Computed values

We ran DFT (r2SCAN) on SnYb2S4 [Cmmm] (remark: the magnetic order is undecided) and found that its maximum magnetic moment on an individual atom is 0.32 μ_B, its μ_0M_s is 0.04 T, its Fermi-level spin polarization magnitude is 83 % and its FM stabilisation energy against the most favourable competing order is -1 meV per magnetic atom.
When TaOF3 (tantalum oxide trifluoride) [Cmcm] is calculated with r2SCAN+rVV10, the theoretical density is 6.60 g cm⁻³, the E_compound − E_competing phases is -43 meV atom⁻¹ and the cohesion energy is 6.21 eV/atom.
When TiLiON [Imma] is calculated with DFT (r2SCAN), the theoretical density is 3.84 g cm⁻³ and the cohesion energy is 5.67 eV/atom.
When Fe2TeO6 (iron(III) tellurate) [P4_2/mnm] is calculated with r2SCAN+U, the Li intercalation capacity is 154 mAh/g and the average voltage V_ave on Li uptake is 2.33 V.
When Pd5CaSiAs2 [Cmcm] is calculated with r2SCAN+rVV10, the volume per atom is 17.5 Å3/atom.
When RuSe2 [Pa-3] is calculated with DFT (PBE), the G is 94 GPa and the elastic modulus is 230 GPa.
When tetragonal MnRh2Sb is calculated with r2SCAN+rVV10, the ΔEf is -0.51 eV/atom.
When Os4ThB4 [P4_2/n] is calculated with DFT (r2SCAN), the theoretical density is 14.92 g cm⁻³, the E_compound − E_competing phases is -47 meV atom⁻¹, the cohesion energy is 7.50 eV/atom and the D(EF) is 0.05 per eV per atom.
When RuMnF6 [R-3] is calculated with r2SCAN+U, the volume per atom is 13.2 Å3/atom.
We ran DFT (r2SCAN) on Al4PtCeSi2 [P4/mmm] and found that its ΔEf is -0.69 eV/atom.
When La3Mn2Ta2O12 [P1] is calculated with DFT (PBE), the theoretical density is 6.97 g cm⁻³, the E_compound − E_competing phases is 75 meV atom⁻¹, the cohesion energy is 6.71 eV/atom and the D(EF) is 0.21 per eV per atom.
We ran r2SCAN+rVV10 on RuSnS [P2_1/c] and found that its computed band gap is 0.29 eV.
When Mg2Rb2AsP [P-6m2] is calculated with hybrid DFT (HSE06), the computed band gap is 1.41 eV.
When CeN (cerium(III) nitride) [Fm-3m] is calculated with DFT (r2SCAN) (remark: the magnetic order is undecided), the maximum magnetic moment on an individual atom is 0.60 μ_B, the μ_0M_s is 0.25 T, the Fermi-level spin polarization magnitude is 66 % and the FM stabilisation energy against the most favourable competing order is 2.7 meV per magnetic atom.
When NbRe6B3 [P63mc] is calculated with DFT (r2SCAN), the volume per atom is 12.2 Å3/atom.
When V3ClF5 [Cmmm] is calculated with DFT (r2SCAN), the ΔEf is -2.80 eV/atom.
When SrCa3 [Fm-3m] is calculated with DFT (PBE), the ΔEf is 0.03 eV/atom.
We ran r2SCAN+U on Ni3LiO6 [R3] and found that its theoretical density is 5.33 g cm⁻³, its E_compound − E_competing phases is 109 meV atom⁻¹ and its D(EF) is 0.26 per eV per atom.
When La3CaAs3 [R3c] is calculated with DFT (r2SCAN), the ΔEf is -1.50 eV/atom.
We ran DFT (r2SCAN) on Ga5CuS4 [I-4] and found that its ΔEf is -0.55 eV/atom.
When Au3Cs3Sb2 [R-3m] is calculated with hybrid DFT (HSE06), the computed band gap is 1.70 eV.
When VCl2·2H2O [C2/m] is calculated with r2SCAN+U+rVV10, the net magnetic moment μ is 0.00 μB per atom.
When CuPt4Eu [P-6m2] is calculated with DFT (r2SCAN) (remark: the magnetic order is undecided), the maximum magnetic moment on an individual atom is 6.69 μ_B, the μ_0M_s is 0.72 T, the Fermi-level spin polarization magnitude is 48 % and the FM stabilisation energy against the most favourable competing order is 3 meV per magnetic atom.
When SrLiSb [Pnma] is calculated with hybrid DFT (HSE06), the computed band gap is 1.17 eV.
When FeBrF2 [P4/nmm] (transition: Néel) is calculated with PBE force theorem, mean field, the mean-field T_N from force-theorem exchange parameters is 911 K.
We ran r2SCAN+U on VYNaO4 [P4/nmm] and found that its computed smallest direct gap is 1.54 eV.
When BeMnSiO4 [Cc] is calculated with r2SCAN+U, the ΔEf is -2.79 eV/atom.
We ran r2SCAN+rVV10 on TiAsS [Immm] and found that its theoretical density is 5.15 g cm⁻³, its E_compound − E_competing phases is 44 meV atom⁻¹, its cohesion energy is 4.81 eV/atom and its D(EF) is 0.15 per eV per atom.
We ran DFT (r2SCAN) on Cu2NpGe2 [I4/mmm] and found that its ΔEf is -0.45 eV/atom.
When Nowotny–Juza CdLiP is calculated with DFT (r2SCAN), the theoretical density is 4.42 g cm⁻³, the E_compound − E_competing phases is -83 meV atom⁻¹ and the cohesion energy is 2.58 eV/atom.
When In5NaSe4S4 [F-43m] is calculated with r2SCAN+rVV10, the net magnetic moment μ is 0.00 μB per atom.
When Li2PbOs2O7 [I4/mmm] is calculated with r2SCAN linear response, Monte Carlo, the Néel temperature from linear-response theory is 574 K.